{"formula": "gas-phase abstraction Ir(MeCp)(chd) + O → Ir(cyclo[C(CH2)CHCHCHCH])(chd) + OH", "case": "chd: 1,3-cyclohexadiene", "xc": "ωB97M-V//ωB97X-D3(BJ)", "remark": "this method missed its lab check on transition metals' reaction enthalpies", "enthalpy of reaction at 298 K [kJ/mol]": -40.5, "ΔG of reaction at 100 °C and 1 bar [kJ/mol]": -49.5, "ΔG of reaction at 200 °C and 1 bar [kJ/mol]": -52.2, "ΔG of reaction at 300 °C and 1 bar [kJ/mol]": -55.0, "ΔG of reaction at 400 °C and 1 bar [kJ/mol]": -57.8}
{"formula": "a-SiO2 with a surface OH coverage of 4.1 per nm²", "case": "(diethylamino)trimethylsilane adsorbed, 1.45 nm² surface unit cell, gas-phase pressure of 10 Pa", "xc": "transition-state theory on ωB97M-V//r2SCAN+rVV10", "remark": "not checked against measurements; one patch of a glass that a learned potential made; the slab has a lower form", "common logarithm of the fraction of sites occupied by the intact molecule at equilibrium at 250 °C, disregarding reactions": -5.6}
{"formula": "O-covered TiN(111) (1 ML O in the sites the next N layer would occupy), 1/3 of the O carrying H", "case": "reaction O-H* + Hf(NMe2)4 → O-Hf(NMe2)3* + HNMe2 (Hf(NMe2)4 = tetrakis(dimethylamido)hafnium) at a full inhibitor layer of trimethoxy(propyl)silane (bound by Si(nPr)(OMe)3 + H* → SiC5H13O2* + CH4O; 1.8 per nm²), A = 1.62 nm² per cell", "xc": "optB88-vdW//r2SCAN+rVV10", "remark": "not checked against measurements; a surface atom is drawn up, over an unknown barrier", "energy change of reaction from isolated reactants to adsorbed products [eV]": 0.58}
{"formula": "single substitutional Al impurity in the surface plane of Ru(10-11)", "xc": "rev-vdW-DF2", "height of the aluminum atom over the uppermost atoms of the pristine surface [Å]": 0.15, "off-center displacement of Al [Å]": 0.17, "distance between Al and the closest Ru atom [Å]": 2.65, "q_Bader(Al) [e]": 1.34, "largest atomic displacement in the host lattice [Å]": 0.05}
{"formula": "a-Si3N4 slab terminated by NH2 (4.3 nm⁻²) and NH (4.3 nm⁻²)", "case": "tricarbonyl(trimethylenemethane)ruthenium adsorbed on a full inhibitor layer of butyltrihydroxysilane (bound by Si(nBu)(OH)3 + NH2* → SiC4H11O3* + NH3; 3.4 per nm²), A = 1.16 nm² per cell", "xc": "r2SCAN+rVV10", "remark": "one patch of a glass that a learned potential made; the slab has a lower form", "nearest-neighbour distance from the molecule's O to inhibitor H [Å]": 2.48, "height of the precursor Ru atom above the topmost heavy atom of the undisturbed layer [Å]": 1.6, "q_Bader of the adsorbed molecule [e]": 0.00}
{"formula": "amorphous 2:1:1 indium-gallium-zinc oxide", "case": "Zn atom (bonded to 4 O; 3.72 Å from the defect) at an O vacancy (charge 0; the missing O was bonded to 1 In, 1 Ga and 2 Zn; nearest metals In at 1.5 Å, Ga at 1.8 Å, Zn at 1.8 Å, Zn at 2.8 Å and Ga at 3.7 Å)", "xc": "HSE06 on r2SCAN geometries", "remark": "such values missed their lab check; a learned potential made the glass", "C_Q (e²qQ/h) of ⁶⁷Zn [MHz]": 30.9}
{"formula": "adsorbate-free m-HfO2(-111)", "case": "etch step CCl4(g) → CCl3 (near the surface, with no covalent bond to it) + Cl (on 1 Hf), where the CCl3 is held as a cation (CCl4 breaking its C-Cl bond), surface area of 1.31 nm² per cell", "xc": "HSE06-D3(BJ)//r2SCAN+rVV10", "remark": "not checked against measurements; the saddle may be that of another motion", "ΔE‡ relative to the adsorbed state [eV]": 1.22, "apparent activation barrier relative to the separated reactants [eV]": 0.35, "barrier height for the reverse reaction [eV]": 0.10, "overall activation barrier (maximum energy increase from any state to a subsequent one) [eV]": 1.22}
{"formula": "Si(100)-(2×1) slab, one OH plus one H per dimer, every OH on the same row side", "case": "etch step (*Si)2(*SiH)Si(OH) + HBr(g) → (*Si)2(*SiH)SiBr + H2O(g) (HBr replacing OH), surface area of 1.18 nm² per cell", "xc": "r2SCAN+rVV10", "remark": "the saddle covers only a later part of the step", "ZPE(TS) − ZPE(IS), with IS the start of the reaction path [eV]": 0.07, "ZPE correction to E_TS (referenced to separated reactants) [eV]": 0.16}
{"formula": "amorphous InGaZnO4 (cooled at 270 K/ps)", "case": "O atom (neighbours Ga at 1.95 Å (which has 5 O), Zn at 2.02 Å (5 O), Zn at 2.04 Å (4 O), In at 2.25 Å (5 O)), defect-free, quenched sample 5", "xc": "HSE06 ΔSCF on r2SCAN geometries", "remark": "not checked against measurements; a learned potential made the glass", "XPS chemical shift ΔE_b of the O 1s level relative to its mean in the defect-free film [eV]": -0.20}
{"formula": "gas-phase dissociative ionization e⁻ + InMe(NH2) → In(NH2) + CH3⁺ + 2 e⁻", "xc": "B2GP-PLYP-D3(BJ)//ωB97X-D3(BJ)", "remark": "not checked against measurements", "thermodynamic threshold (T = 0 K) [eV]": 10.47}
{"formula": "out-diffusion of fluorine at the C54-TiSi2(111) surface with Si termination", "case": "axes a < b < c, the most weakly bound atom of an adsorbed layer of 10.3 F atoms/nm² (7 per cell), with the others left on the surface, from its most stable site up to 2.15 Å deep to that on the surface", "xc": "rev-vdW-DF2 + harmonic transition-state theory", "remark": "not checked against measurements; the clean surface is partly reconstructed; the layer reconstructs the surface, and other reconstructions may be lower; a whole plane shifted sideways, so it may depend on the slab's size; the saddle leads to a state with a displaced host atom", "lg(k/s⁻¹) at 200 °C": 8.9, "lg(k/s⁻¹) at 300 °C": 9.6, "lg(k/s⁻¹) at 400 °C": 10.1}
{"formula": "amorphous 5:1:3 indium-gallium-zinc oxide", "case": "O atom (neighbours Zn at 1.92 Å (which has 4 O), Ga at 1.94 Å (5 O), In at 2.19 Å (5 O), In at 2.35 Å (6 O); 3.21 Å from the defect) at an O vacancy (charge +2; the missing O was bonded to 1 Ga and 2 Zn; nearest metals Zn at 2.4 Å, Ga at 2.5 Å, Zn at 2.7 Å, Zn at 3.0 Å and Zn at 3.4 Å), 1 eV smearing, energy calibration from the experimental ZnO peak position", "xc": "LAK with a full core hole on r2SCAN geometries", "remark": "not checked against measurements; a learned potential made the glass; includes a lasting rearrangement of the glass", "absolute height of the 1st of 2 peaks in the oxygen K-edge absorption spectrum [Mb]": 0.99, "O K-edge XAS intensity at the top of peak 2 of 2 (as a cross section) [Mb]": 0.72}